Calculated properties

Calculations on WMoTe4 (P2_1/m) with PBE+D3(BJ) yield a bulk modulus B_0 of 54 GPa.

With DFT (r2SCAN), we obtain for Sn2S3Se (R-3m) a bulk modulus B_0 of 43 GPa.

With SevenNet-0 (machine-learned potential), we obtain for RuCoNiCu (I-4m2) a bulk modulus B_0 of 202 GPa.

Calculations on AlGaAs2 (P4/mmm) with GFN1-xTB (tight binding) yield a bulk modulus B_0 of 78 GPa.

With DFT (PBEsol), we obtain for CsKF2 (P4/mmm) a bulk modulus B_0 of 28 GPa.

With DFT (PBEsol), we obtain for LiNbS3 (R-3) a bulk modulus B_0 of 42 GPa.

With MACE-MPA-0 (machine-learned potential), we obtain for TaNbAs4 (Cm) a bulk modulus B_0 of 144 GPa.

With DFT (PBE), we obtain for TiSiC2 (P6_3mc) a bulk modulus B_0 of 178 GPa.

Calculations on rhombohedral P with r²SCAN+D3(BJ) (remark: doubtful: differences from other cells or methods may come from unequal k-meshes, smearings or other settings) yield a bulk modulus B_0 of 68 GPa. As measured, P (R-3m) has a bulk modulus of 46 GPa (rhombohedral, powder, high-pressure phase, extrapolated to zero pressure, diamond anvil XRD).

With GFN1-xTB (tight binding), we obtain for Si5C3SnGe (Cm) a bulk modulus B_0 of 112 GPa.

Calculations on zinc blende AgI with RPBE yield a bulk modulus B_0 of 20 GPa. In experiments on it, the bulk modulus is 24.3 GPa (zincblende).

Calculations on Sn2SiGeO8 (Pmmm) with rigid-ion Morse (force field) yield a bulk modulus B_0 of 251 GPa.